At the optB86b-vdW on r2SCAN geometries level, Os on Al's site in ScAl (space group Pm-3m) (remark: not checked against measurements) shows an Os impurity formation energy, referenced to bulk Os and bulk Al of -0.48 eV.
At the HSE06 level, a F substitutional on C next to a vanadium substitutional on Si in 4H-silicon carbide (in its lowest form at each charge) (remark: not checked against measurements) shows a lowest eigenvalue of the elastic dipole tensor in charge state 0 (positive for lattice expansion) of -1.2 eV, a median of the three elastic dipole tensor eigenvalues for the defect with charge 0 (positive when the crystal tends to expand) of 11.6 eV and an elastic dipole tensor, max. principal value (q = 0, > 0 for expansion) of 29.3 eV.
At the HSE06 level, the Ge-Mg pair (Ge_Si–Mg_Si) in alpha-quartz silica (space group P3_221, No. 154) (charge -1, spin 1/2, about C1 symmetry, nucleus: Mg with 4 O at 1.83 to 1.97 Å, part of the defect, 1.97 Å from the atom with the most spin) (remark: HSE06, which gave the structure, may spread the hole too far) shows an e²qQ/h for ²⁵Mg of 17.4 MHz, an asymmetry parameter η of 0.74, a site spin magnetisation (Voronoi-cell integration) of -0.009 electrons, an atomic s spin population ρs (PAW sphere) of -0.002 electrons, a p-orbital spin population in the atom's PAW sphere of -0.002 electrons and a d-orbital spin population in the atom's PAW sphere of -0.001 electrons.
At the LAK on r2SCAN geometries level, Ge-doped AlAs (F-43m, 6.25% of As sites substituted, 1.4×10²¹ cm⁻³) (periodic array of neutral dopants, at the undoped r2SCAN lattice, no spin-orbit coupling) (remark: not checked against measurements) shows a mean energy of the Ge p level in the valence band relative to the VBM of -0.56 eV, a bottom of the Ge p level in the valence band (above the valence band edge) of -0.72 eV, a Ge p level top in the VB, measured from the VBM of -0.28 eV, a fractional occupation of the Ge p level in the VB of 100 % and a share on Ge of the Ge p level in the valence band of 31 %.
At the r2SCAN+rVV10//rev-vdW-DF2 level, SiF3CH3(ads) on Pt(111) (remark: the same calculation in rev-vdW-DF2 missed its lab check) shows an adsorbate binding energy (negative = attractive) of -0.44 eV and a formation energy relative to CH4(g), SiH4(g), HF(g) and H2(g) of -4.56 eV.
According to r2SCAN with HSE06 band edges, Cd on Si's site in Si2CN4 (space group Aea2) (with the pure elements as reservoirs) (remark: not converged with the cell's size; not checked against measurements) has a formation energy for EF in the middle of the band gap of 5.15 eV and a ground-state defect charge for EF − EV = Eg/2 of -2 e.
At the PBEsol on HSE06 geometries level, the La-Nb pair (La_Hf–Nb_Hf) in monoclinic hafnium oxide (space group P2_1/c, No. 14) (charge -1, spin 1/2, about C1 symmetry, nucleus: Nb with 7 O at 1.97 to 2.27 Å, part of the defect and with the most spin) shows a site spin magnetisation (Voronoi-cell integration) of 0.665 electrons.
At the binary-encounter-Bethe (BEB) theory on G0W0 levels//ωB97X-D3(BJ) level, gaseous GaF2I (name: difluoroiodogallium) (remark: not checked against measurements) shows a σ_ion (total, electron impact, 100 eV) of 9.46 Å², a σ_ion (total, electron impact, 200 eV) of 8.00 Å², a σ_ion (total, electron impact, 500 eV) of 5.11 Å² and a σ_ion (total, electron impact, 1000 eV) of 3.25 Å².
At the r2SCAN+rVV10 level, a C atom (bonded to 3 H and Ga) of intact adsorbed GaMe3 on AlN(0001) with 3/4 ML of F (1 ML = one per top-layer Al atom) (coverage 1.00 per nm²) (remark: the slab has an unscreened polarization field; at best metastable, as a reacted form is lower; a bond of the surface opens) shows a carbon–hydrogen bond length of 1.09 angstrom, a carbon–gallium bond length of 1.92 angstrom and a height z (z = 0 at the top heavy atom of the adsorbate-free surface) of 2.7 angstrom.
At the PBEsol on r2SCAN geometries level, Ti diffusion via vacancies in niobium diboride (NbB2) (space group P6/mmm, No. 191) (on Nb's site, paired with a vacancy of Nb) (remark: not checked against measurements) shows a solute–vacancy binding enthalpy at 0 K (positive when the pair is bound) of 0.00 eV.
At the r2SCAN+rVV10 level, a RuAl(110)/FE-Hf0.5Zr0.5O2(001) (Pca2_1)/RuAl(110) junction at zero bias (short circuit) (8 cation planes thick, ordered alloy, CsCl-type RuAl strained to fit the film, abrupt single-domain model, polarization counted from cubic fluorite, with 1/2 O removed and 1/2 N added for each outermost cation at its top interface, polarized away from the top interface, at the interface that the polarization points toward) (remark: not checked against measurements; the film reconstructed here) shows a density of atomic contacts across the interface between film-side Zr and electrode-side Al of 6.3 per nm², a d_min(Zr_film–Al_electrode) of 2.79 angstrom, a mean contact distance between the film's zirconium and the electrode's aluminum atoms of 3.04 angstrom, a density of atomic contacts across the interface between film-side Hf and electrode-side Al of 6.3 per nm², a d_min(Hf_film–Al_electrode) of 2.82 angstrom and a mean contact distance between the film's hafnium and the electrode's aluminum atoms of 3.18 angstrom.
According to HSE06 on r2SCAN geometries, an O atom (bonded to 2 Ga; to 2 Ga and 1 Zn without the defect; 1.68 Å from the defect) at interstitial H (charge -1; as a hydroxyl; nearest metals Zn at 2.2 Å, Ga at 2.6 Å, Ga at 2.7 Å, Ga at 2.8 Å and Ga at 2.9 Å) in non-crystalline Ga-Zn oxide of metal composition Ga:Zn = 5:1 (remark: such values missed their lab check; a learned potential made the glass; metals trap two of the electrons; includes a lasting rearrangement of the glass) has an oxygen-17 quadrupolar coupling C_Q of -4.57 MHz.